Cs3TlO2 in Pmmn, No. 59
functional: r2SCAN+rVV10 shifted to the HSE06 gap
zero-frequency electronic refractive index: 2.09
clamped-ion dielectric permittivity ε(∞): 4.35
RI at 589 nm: 1.98
long-wavelength Δn: 0.043
Δn(589 nm): 0.751
direct-transition absorption onset at α = 1 × 10⁴ cm⁻¹: 1.58 eV

Ca2SnO2Se2 in C2/m, No. 12
functional: r2SCAN shifted to the HSE06 gap
zero-frequency electronic refractive index: 2.35
clamped-ion dielectric permittivity ε(∞): 5.50
RI at 589 nm: 2.48
long-wavelength Δn: 0.270
Δn(589 nm): 0.345
direct-transition absorption onset at α = 1 × 10⁴ cm⁻¹: 3.15 eV

Nb3SBr3Cl4 in P3m1, No. 156
functional: r2SCAN+rVV10 shifted to the HSE06 gap
zero-frequency electronic refractive index: 2.60
clamped-ion dielectric permittivity ε(∞): 6.76
RI at 589 nm: 2.73
long-wavelength Δn: 0.326
Δn(589 nm): 0.914
direct-transition absorption onset at α = 1 × 10⁴ cm⁻¹: 1.62 eV

C14H10N2O4S in P-1, No. 2
functional: r2SCAN+rVV10 shifted to the HSE06 gap
zero-frequency electronic refractive index: 1.87
clamped-ion dielectric permittivity ε(∞): 3.49
RI at 589 nm: 1.97
long-wavelength Δn: 0.406
Δn(589 nm): 0.545
Abbe number (νd): 9.0

ilmenite-type TlSbO3 in R-3
functional: r2SCAN+rVV10 shifted to the HSE06 gap
zero-frequency electronic refractive index: 2.07
clamped-ion dielectric permittivity ε(∞): 4.28
RI at 589 nm: 2.15
long-wavelength Δn: 0.039
Δn(589 nm): 0.045
Abbe number (νd): 16

MnAlF5 in Immm, No. 71
functional: r2SCAN+U shifted to the HSE06 gap
zero-frequency electronic refractive index: 1.41
clamped-ion dielectric permittivity ε(∞): 2.00
RI at 589 nm: 1.42
long-wavelength Δn: 0.013
Δn(589 nm): 0.013
Abbe number (νd): 100

Pb2Bi2Se5 in P-3m1, No. 164
functional: r2SCAN shifted to the HSE06 gap + spin-orbit coupling
zero-frequency electronic refractive index: 4.75
clamped-ion dielectric permittivity ε(∞): 22.5
RI at 589 nm: 5.08
long-wavelength Δn: 0.310
Δn(589 nm): 0.223
direct-transition absorption onset at α = 1 × 10⁴ cm⁻¹: 0.51 eV

Ni(C2H8N2)(C2O4) in C2/m
functional: r2SCAN+rVV10 shifted to the HSE06 gap
zero-frequency electronic refractive index: 1.66
clamped-ion dielectric permittivity ε(∞): 2.77
RI at 589 nm: 1.69
long-wavelength Δn: 0.212
Δn(589 nm): 0.229
Abbe number (νd): 41

KCaAsCl6 in P312, No. 149
functional: r2SCAN+rVV10 shifted to the HSE06 gap
zero-frequency electronic refractive index: 1.86
clamped-ion dielectric permittivity ε(∞): 3.46
RI at 589 nm: 1.92
long-wavelength Δn: 0.022
Δn(589 nm): 0.026
Abbe number (νd): 19

RbCuC2 in P42/mmc, No. 131
functional: r2SCAN shifted to the HSE06 gap
zero-frequency electronic refractive index: 1.87
clamped-ion dielectric permittivity ε(∞): 3.49
RI at 589 nm: 1.99
long-wavelength Δn: 0.322
Δn(589 nm): 0.422
Abbe number (νd): 8.3

RbAuPo in Pmma, No. 51
functional: r2SCAN shifted to the HSE06 gap + spin-orbit coupling
zero-frequency electronic refractive index: 2.99
clamped-ion dielectric permittivity ε(∞): 8.97
RI at 589 nm: 3.77
long-wavelength Δn: 1.378
Δn(589 nm): 2.890
direct-transition absorption onset at α = 1 × 10⁴ cm⁻¹: 1.10 eV

Rb2BiPuO6 in Fm-3m, No. 225
functional: r2SCAN shifted to the HSE06 gap
zero-frequency electronic refractive index: 2.58
clamped-ion dielectric permittivity ε(∞): 6.65
RI at 589 nm: 2.99
direct-transition absorption onset at α = 1 × 10⁴ cm⁻¹: 2.34 eV
calculated absorption onset energy minus bandgap: 0.26 eV
direct-transition absorption onset at α = 10 × 10⁴ cm⁻¹: 2.80 eV

Cu5(NH3)4(CN)6 in P21/c, No. 14
functional: r2SCAN+rVV10 shifted to the HSE06 gap
zero-frequency electronic refractive index: 1.82
clamped-ion dielectric permittivity ε(∞): 3.31
RI at 589 nm: 1.87
long-wavelength Δn: 0.287
Δn(589 nm): 0.308
Abbe number (νd): 25

KLi2PSe4 in I-42m, No. 121
functional: r2SCAN+rVV10 shifted to the HSE06 gap
zero-frequency electronic refractive index: 2.20
clamped-ion dielectric permittivity ε(∞): 4.86
RI at 589 nm: 2.31
long-wavelength Δn: 0.051
Δn(589 nm): 0.058
direct-transition absorption onset at α = 1 × 10⁴ cm⁻¹: 3.32 eV

K2AsHF6 in P1, No. 1
functional: r2SCAN shifted to the HSE06 gap
zero-frequency electronic refractive index: 1.43
clamped-ion dielectric permittivity ε(∞): 2.04
RI at 589 nm: 1.44
long-wavelength Δn: 0.059
Δn(589 nm): 0.063
Abbe number (νd): 55

NaUO3Cl in P21/m, No. 11
functional: r2SCAN+rVV10 shifted to the HSE06 gap
zero-frequency electronic refractive index: 1.89
clamped-ion dielectric permittivity ε(∞): 3.57
RI at 589 nm: 1.95
long-wavelength Δn: 0.115
Δn(589 nm): 0.138
Abbe number (νd): 20